Simulation summary

CdSnSTe in Cm by PET-OMat-S (machine-learned potential) -> shear modulus (VRH average) 8.36 GPa, VRH Young's modulus 21.91 GPa, VRH Poisson's ratio 0.310, longitudinal sound velocity v$_{l}$ (polycrystalline) 2.286 km/s, polycrystalline transverse sound velocity 1.199 km/s, Θ$_{D}$ (elastic) 131.7 K
LaZn$_{4}$Ga$_{2}$ in Cmmm by DFT-PBEsol -> ΔH$_{f}$ -0.4 eV atom⁻¹
Tl2ZnF4 in I4/mmm, -2% biaxial strain in the (001) plane by DFT-HSE06 -> out-of-plane strain ε$_{⊥}$ for the (001) orientation 2.850 %
Ce$_{2}$TiO$_{6}$ in P-3m1 by r2SCAN+rVV10 -> ΔH$_{f}$ -3.5 eV atom⁻¹